Task: estimate the r2SCAN+rVV10 result for Ti_3 on clean Ge(100)-p(2×2) with buckled dimers (lowest-energy motif found, surface reactions not excluded) (remark: an atom lies within the surface; it reacts with the surface, and a lower structure may well be missing).
Answer: shortest Ti-Ti distance within the cluster 2.69 Å, shortest distance to a surface Ge atom 2.50 Å, net Bader charge on the cluster 3.44 e, net Hirshfeld spin moment on the cluster 1.8 μB and adhesion energy against the free cluster frozen in this shape (positive if bound) 11.99 eV

Task: estimate the ωB97X-D3(BJ) result for the abstraction reaction RhH(PF3)4 + CH3 → Rh(PF3)4 + CH4 in the gas phase.
Answer: Rh-H distance (reacting bond in the first reactant) 1.59 Å, Rh-H Mayer bond order (reacting bond in the first reactant) 0.77 and Hirshfeld charge on the Rh in the first reactant -0.02 e

Task: estimate the DFT (PBEsol) result for the Zr adatom on the Si-terminated C49 ZrSi2(130) surface (ideal surface with the energetically preferred termination) (remark: not checked against measurements; its lowest form is Si vacancy plus Si adatom plus Zr adatom; may depend on the cell's size; uses lower magnetic states in which it wasn't relaxed; this ideal face wouldn't be stable in equilibrium).
Answer: effective formation energy (against the bulk, stoichiometric crystal at 300 °C) 1.84 eV

Task: estimate the r2SCAN meta-GGA result for (210) cleavage of SrO in Fm-3m (cleaved between atomic layers 1.15 Å apart, each surface terminated by both Sr and O).
Answer: density of broken bonds 20.2 per nm² and longitudinal elastic stiffness along the plane's normal 176 GPa

Q: What does HISS give for an S atom substituted for the As of an As dangling bond backed by one As, one Ga and one In, near the interface of Al2O3 on As-terminated In0.5Ga0.5As(001) (interface 2: In0.5Ga0.5As(001)/Al2O3, lower In0.5Ga0.5As face, As termination, 1.3 Å into In0.5Ga0.5As) (remark: one site in one model; shallow levels aren't counted)?
A: The stable charge across the gap of In0.5Ga0.5As is 0.00 e.

Q: What does RPBE on rescaled r2SCAN geometries give for a free-standing 0.96 nm diameter [111] nanowire of OsAl in Pm-3m (28 atoms per repeat, as Al14Os14) (remark: not checked against measurements)?
A: The excess energy over the bulk crystal (0 K) is 0.853 eV/atom and the excess energy per nominal surface area (0 K) is 2.38 J/m².

Task: estimate the optB88-vdW//rev-vdW-DF2 result for the bond scission of adsorbed CHCHCHCHCCHCH that gives CHCHCCHCHCHC* and H* on rhodium (100) (remark: not checked against measurements).
Answer: reaction energy (each species adsorbed separately) -0.06 eV

Task: estimate the r2SCAN+rVV10 result for Sc,P-codoped polar orthorhombic HfO2 (Pca2₁) with 6.25% Sc and 6.25% P on the cation sites (σ = 0, Hf28Sc2P2O64 SQS (one configuration), homogeneous P reversal through Pbcm, O anions traversing the metal planes) (remark: not checked against measurements).
Answer: switching barrier 171.6 meV per formula unit, energy of the reversed state relative to the start, with the dopants left in place -7.6 meV per formula unit and spontaneous polarization (half the charge switched along c) 81.6 μC/cm²

Q: What does rev-vdW-DF2 give for H2 adsorbed on Mo(110) precovered with 1.7 PhMe per nm² (cell cross-section 1.75 nm^2) (remark: this method missed its lab check on clean surfaces; the search may have missed a lower arrangement of the layer)?
A: The adsorption energy (negative if bound) is -0.34 eV.

Task: estimate the RPBE on r2SCAN geometries result for amorphous WSi2 with one W atom replaced by Ge (averaged over the different sites) (remark: not checked against measurements; a learned potential made the glass).
Answer: substitution energy (against bulk Ge and bulk W) 1.75 eV

Task: estimate the PBEsol on HSE06 geometries result for Al on Si's site next to Si on Hf's site in HfSiO4 in I41/amd (charge -2, spin 1/2, about C1 symmetry, nucleus: O with 2 Si at 1.65 to 1.77 Å and 1 Hf at 2.25 Å, 1.77 Å from the atom with the most spin).
Answer: isotropic ¹⁷O hyperfine coupling a -15.9 MHz, axial ¹⁷O hyperfine coupling b (A∥ = a + 2b) -5.64 MHz, quadrupole coupling eQVzz/h of ¹⁷O 3.79 MHz and net spin on the atom (in its Voronoi cell) 0.032 electrons

Q: What does ωB97X-D3(BJ) give for the pre-reactive complex for gas-phase ligand exchange between MoH(O)2Br and AlH3 to form MoH2(O)2 and AlH2Br (spin singlet)?
A: The Al-Br distance (bond that the reaction forms) is 3.97 Å and the Al-Br Mayer bond order (bond that the reaction forms) is 0.00.

Task: estimate the ωB97M-V/SMD//B3LYP-D4 result for the first intermediate of aqueous Si-N bond cleavage by H2O, assisted by H3PO4, in SiF3-NHSi(NH2)3 (silicon nitride cluster model) (3 further explicit waters, etchant at 1 mol/L, associative path; at this point: adduct).
Answer: Si-N Wiberg bond order (bond to the leaving group) 0.76, intrinsic atomic orbital charge on the central Si 1.99 e, intrinsic atomic orbital charge on the leaving N -1.20 e and Si-O Wiberg bond order (new bond) 0.44

Q: What does LC-ωPBE-D3(BJ)/SMD//B3LYP-D4 give for the aqueous cleavage of the Hf-N bond of Hf(OH)3-NHHf(OH)3 (a cluster model of the oxidised surface of a nitride of Hf) by water (3 further explicit waters, in pure water, hydrolysis) (remark: this method missed its lab check; includes the metal's uptake of water; the metal may hold too few waters; forms with a further bridge, which can be much lower, were left out)?
A: The Gibbs energy of the reactant complex relative to the separated reactants (25 °C) is -183.4 kJ/mol, the Gibbs energy of the transition state relative to the separated reactants (Hf-N breaks, 25 °C) is -111.5 kJ/mol and the Gibbs energy of the product complex relative to the separated reactants (25 °C) is -210.9 kJ/mol.

Q: What does r2SCAN meta-GGA give for an O atom (bonded to 4 In; to 3 In and 1 Ga without the defect; 2.27 Å from the defect) at an O vacancy (charge +2; the missing O was bonded to 4 In; nearest metals In at 1.8 Å, In at 2.3 Å, In at 2.5 Å, In at 2.8 Å and Ga at 3.5 Å) in amorphous In-Ga oxide (In:Ga = 2:1) (remark: not checked against measurements; a learned potential made the glass; includes a lasting rearrangement of the glass; without the cell's charged background, about 0.2 eV higher per unit of positive charge; with the core hole its sign may differ)?
A: The initial-state O 1s binding-energy shift (relative to its element's mean in the defect-free film) is -0.16 eV and the initial-state O 1s binding-energy shift (relative to the same atom without the defect) is -0.23 eV.

Task: estimate the PBEsol on HSE06 geometries result for Sr on Hf's site next to a vacancy of O in monoclinic HfO2 in P21/c (charge +1, spin 1/2, on the O site with 3 Hf at a mean 2.08 Å, about C1 symmetry, nucleus: Hf with 7 O at 2.05 to 2.19 Å, 2.06 Å from the atom with the most spin) (remark: this charge is never the stable one).
Answer: net spin on the atom (in its Voronoi cell) -0.015 electrons

Task: estimate the PBEsol on HSE06 geometries result for a defect pair of Ga at the In position and Zn at the In position (GaIn–ZnIn) in c-In2O3 (charge 0, spin 1/2, on the In site with 6 O at a mean 2.18 Å and the In site with 6 O at a mean 2.19 Å, about C1 symmetry, nucleus: Zn with 5 O at 2.00 to 2.30 Å, part of the defect, 2.66 Å from the atom with the most spin) (remark: a lower, rearranged state exists).
Answer: quadrupole coupling eQVzz/h of ⁶⁷Zn -17.3 MHz and net spin on the atom (in its Voronoi cell) 0.021 electrons

Task: estimate the r2SCAN meta-GGA result for a Zn atom (bonded to 4 O at 1.89 to 2.05 Å) in amorphous gallium zinc oxide with an atomic Ga:Zn ratio of 1:2 (undefected host, quenched structure no. 5) (remark: such values missed their lab check; a learned potential made the glass).
Answer: quadrupole coupling C_Q of ⁶⁷Zn -22.0 MHz and field-gradient asymmetry η 0.81

Task: estimate the LAK on r2SCAN geometries result for an O atom (bonded to 2 Ga and 1 Zn; 3.28 Å from the defect) (the higher in coupling of 2 such) at an O vacancy (charge +2; the missing O was bonded to 2 Ga and 1 Zn; nearest metals Ga at 2.0 Å, Ga at 2.4 Å, Zn at 2.7 Å, Ga at 3.5 Å and Ga at 3.7 Å) in amorphous gallium zinc oxide with an atomic Ga:Zn ratio of 1:1 (remark: such values missed their lab check; a learned potential made the glass).
Answer: quadrupole coupling C_Q of ¹⁷O 4.81 MHz

Q: What does optB86b-vdW on r2SCAN geometries give for La migration by the vacancy mechanism in TaN in P-62m (on Ta's site, paired with a vacancy of Ta) (remark: not checked against measurements; a structure wasn't relaxed in its final electronic state; activation energies built on it missed their lab check)?
A: The migration barrier (along [001]) is 5.31 eV, the upper bound on the migration barrier (in all three dimensions) is 5.66 eV and the top of the highest hop in which the guest moves (above the lowest guest-vacancy pair) is 4.71 eV.

Q: What does r2SCAN with half a core hole give for an O atom (neighbours Ga at 1.80 Å (which has 4 O), Ga at 1.87 Å (5 O), Ga at 2.12 Å (6 O)) in amorphous Ga-Zn oxide (Ga:Zn = 5:1) (defect-free, quenched sample 7, 1 eV broadening, energy scale calibrated to ZnO's measured peak) (remark: not checked against measurements; a learned potential made the glass)?
A: The peak cross-section of the O K-edge absorption (1st of 3 peaks) is 1.44 Mb, the peak cross-section of the O K-edge absorption (2nd of 3 peaks) is 0.96 Mb and the peak cross-section of the O K-edge absorption (3rd of 3 peaks) is 0.52 Mb.

Task: estimate the RPBE//rev-vdW-DF2 result for the bond scission of adsorbed SiCl4 that gives SiCl3* and Cl* on nickel (111).
Answer: energy of the transition state relative to the gas-phase reactant 1.23 eV

Q: What does r2SCAN meta-GGA give for an In atom (bonded to 6 O; to 7 O without the defect; 2.58 Å from the defect) at interstitial H (charge +1; as a hydroxyl; nearest metals Ga at 2.5 Å, In at 2.5 Å, In at 2.6 Å, In at 2.6 Å and In at 3.1 Å) in amorphous indium gallium oxide with an atomic In:Ga ratio of 3:1 (remark: such values missed their lab check, which had only other elements; a learned potential made the glass)?
A: The quadrupole coupling C_Q of ¹¹⁵In is 174 MHz and the field-gradient asymmetry η is 0.04.

Q: What does RPBE//rev-vdW-DF2 give for SiH2Cl on Si-terminated tetragonal MoSi2(112) in the presence of preadsorbed fluorine (16.9 × 10¹⁴ atoms/cm²) (cell cross-section 1.24 nm^2) (remark: the same calculation in rev-vdW-DF2 missed its lab check on clean surfaces; the surface itself rearranges; the layer rearranges into a higher form than its reference, and a lower one may exist; the layer has a lower arrangement that the search missed; may include a further rebuilding of the surface)?
A: The formation energy (against SiH4(g), HCl(g) and H2(g)) is 0.73 eV.

Q: What does DD-r2SCAN + one-dimensional multiphonon theory with HSE06 coupling give for a defect pair of an Au substitutional and an interstitial Li atom (Au_Si–Li_i) in diamond cubic Si (spin-polarized, total moment 3 μB at charge state +1 and 2 μB at charge state 0) (remark: the spin is unsure; such values missed their lab check badly, and real capture can be far faster)?
A: The direct multiphonon capture cross-section at 300 K (hole capture at charge 0) is 3.4e-15 cm².

Q: What does HSE06 hybrid DFT give for a defect pair of Sc at the Al position and a vacant Al site (ScAl–VAl) in wurtzite AlN in P63mc (M_tot = 2 μ_B at q = +1, M_tot = 3 μ_B at q = 0, metastable state at q = 0) (remark: the spin is unsure; may be a broken-symmetry spin state; the pair isn't bound at some charges)?
A: The mass-weighted displacement ΔQ between the charge states (+1/0) is 1.26 amu^½ Å and the largest displacement of an atom between the charge states (+1/0) is 0.15 Å.

Task: estimate the HSE06 on r2SCAN geometries result for an H atom (neighbours Ga at 1.62 Å (which has 3 O), In at 2.17 Å (5 O); nearest O at 2.66 and 2.78 Å) at an O vacancy holding one H (charge 0; as H on metal; the missing O was bonded to 1 In, 2 Ga and 1 Zn; nearest metals Ga at 1.8 Å, Ga at 2.2 Å, In at 2.4 Å, Zn at 2.9 Å and Ga at 3.6 Å) in amorphous indium gallium zinc oxide with an atomic ratio of In:Ga:Zn = 2:3:1 (remark: not checked against measurements; a learned potential made the glass; it may ionize in a larger cell; this form is never the stable one in HSE06).
Answer: isotropic ¹H hyperfine coupling 4.5 MHz, principal ¹H hyperfine value (smallest in size) 3.1 MHz, principal ¹H hyperfine value (middle in size) 3.2 MHz and principal ¹H hyperfine value (largest in size) 7.1 MHz

Task: estimate the rev-vdW-DF2//r2SCAN+rVV10 result for the reaction H2O(g) → OH* + H* (dissociative adsorption) at the two atoms of one dimer (bare C and bare C) on otherwise H-covered diamond(001)-2×1 (1.01 nm² cell) (remark: r2SCAN+rVV10 missed its lab check on barriers).
Answer: activation barrier (from the adsorbed state) 0.91 eV, transition-state energy (relative to the separated reactants) 0.60 eV and reverse barrier 3.42 eV

Task: estimate the LAK on r2SCAN geometries result for an O atom (bonded to 2 In and 1 Zn; 2.14 Å from the defect) at an O vacancy (charge +2; the missing O was bonded to 1 In and 3 Zn; nearest metals Zn at 2.3 Å, Zn at 2.3 Å, Zn at 2.5 Å, In at 2.5 Å and Zn at 3.1 Å) in amorphous indium zinc oxide with an atomic In:Zn ratio of 1:3 (remark: such values missed their lab check; a learned potential made the glass; includes a lasting rearrangement of the glass).
Answer: quadrupole coupling C_Q of ¹⁷O 3.63 MHz

Q: What does r2SCAN meta-GGA give for a Ga atom (bonded to 4 O; 3.69 Å from the defect) at an O vacancy holding one H (charge +1; as H on metal; the missing O was bonded to 1 In and 2 Ga; nearest metals Ga at 1.9 Å, In at 2.2 Å, Ga at 2.3 Å, Ga at 3.1 Å and Ga at 3.7 Å) in amorphous indium gallium oxide with an atomic In:Ga ratio of 1:2 (remark: such values missed their lab check; a learned potential made the glass)?
A: The quadrupole coupling C_Q of ⁷¹Ga is 17.5 MHz and the field-gradient asymmetry η is 0.57.

Task: estimate the r2SCAN + Kubo-Greenwood on PBEsol geometries result for randomly distributed substitutional Si on Al sites in AlNi in Pm-3m (50% of Al sites, equivalent to 25.0 per 100 total lattice sites, no thermal vibrations, isotropic average).
Answer: residual resistivity 13.4 μΩ cm and residual resistivity per defect concentration 0.54 μΩ cm per % of sites

Task: estimate the r2SCAN-D4//ωB97X-D3(BJ) result for the gas-phase dissociation WCl5(NEt2) → WCl5 + NEt2 (remark: not checked against measurements).
Answer: bond dissociation energy at 0 K 2.19 eV